formula	space group	system	method	remark	result	expt.
TiTaCu	#129	neutral Ti vacancy, 24-atom cell, from the pure elements	vdW-DF2	doubtful: it includes the strain energy of another functional's geometry	formation energy 1.79 eV	-
La₂Co₃Ir	#166	-	r2SCAN	-	formation energy -0.08 eV per atom	-
Ca₄Zn₂Cd₂AsP₃	#6	-	PBEsol+D3	-	calculated band gap 0.82 eV	-
Pt₅PdGe₂Si (010)	#38	22.8 Å film	HSE06	doubtful: it includes the strain energy of another functional's geometry	surface energy 1.46 J/m²	-
M-type LuTaO₄	-	H at the O position (3-fold site), 12.5% H	AK13	-	net spin moment of the cell 1 μB; largest spin moment on one atom 0.743 μB	-
As₅P₃	#1	-	LDA	doubtful: it relaxed to a cell whose proportions differ from the given one's by over 8%	bulk modulus 40 GPa	-
FeB (001)	#62	4.0 Å film	PBEsol	-	calculated band gap 0.00 eV	bulk FeB (Pnma): band gap 0 eV (a metal, no gap)
MgRh3In2	P-3m1	(10-10) surface, 7.7 Å film	PBEsol	-	density of states within about 0.2 eV of the Fermi level 0.472 states/eV per atom	-
Cs₄TlCl₅ (110)	#79	7.6 Å film	r2SCAN	-	surface energy 0.18 J/m²	-
ordered CdSe₀.₅Te₀.₅	#25	neutral Cd vacancy (site 1 of 6), 24-atom cell	DD-PBE0	doubtful: the moment doesn't fit the electron count, so bands are partly filled on this k-mesh	calculated widest gap near the Fermi level 0.905 eV; calculated gap between filled and empty levels 0.000 eV; net spin moment of the cell 0.501 μB; largest spin moment on one atom 0.092 μB	-
ordered SnSe₀.₂₅Te₀.₇₅	#13	neutral Te vacancy (site 3 of 3), 32-atom cell	r2SCAN	-	mean outward shift of the defect site's first shell of neighbours -0.604 Å; largest shift of a host atom 3.113 Å	-
InCu3O2	Cmce	-	r2SCAN	-	formation energy -0.51 eV per atom	-
Ga₂B₅N₆P	#160	-	PET-OMAD-S (machine-learned potential)	-	shear modulus (Hill average) 151.4 GPa; Young's modulus (Hill average) 377.5 GPa; elastic constant C11 414.4 GPa; elastic constant C12 148.8 GPa; elastic constant C13 124.8 GPa; elastic constant C33 637.6 GPa	-
Rh	-	neutral interstitial Rh, 27-atom cell, from the pure elements	MEAM (force field)	-	formation energy 12.78 eV	-
KPO₂F₂	#62	Si at the P position, 1 in 4	HSE06	-	lattice constant a 8.295 Å; lattice constant b 6.200 Å; lattice constant c 7.839 Å; mean distance from the doped site to its 4 nearest neighbours 1.591 Å; change in volume per atom 2.013 %	-
SrAg₂GaGe	#107	neutral interstitial Ge, 25-atom cell, from the pure elements	PET-MAD-S 1.6 (machine-learned potential)	-	formation energy 2.19 eV	-
Tl₂HgSiSe₄ (001)	#121	13.4 Å film	SG4	-	work function 5.32 eV	-
NaPbIrH₆ (110)	#216	7.8 Å film	r2SCAN	-	surface energy 0.29 J/m²	-
Hf₃Si (100)	#139	8.2 Å film	SCAN+rVV10	-	density of states within about 0.2 eV of the Fermi level 1.079 states/eV per atom	-
Ni₃Cu₄	#139	neutral Ni on the Cu site (site 1 of 2), 35-atom cell, Ni-rich	PBEsol	-	formation energy 0.10 eV	-
Hf₂CrRh (110)	#123	6.8 Å film	HSE06	-	work function 4.05 eV	-
Ca3Bi3As2PSe2S	P1	-	r2SCAN	-	mean electron effective mass 0.92 electron masses	-
BaAg₂Te₂	#62	-	r2SCAN	-	calculated smallest direct gap 1.171 eV	-
U4Pd3PtAu16	P-43m	-	BEEF-vdW	doubtful: it includes the strain energy of another functional's geometry	formation energy -0.14 eV per atom	-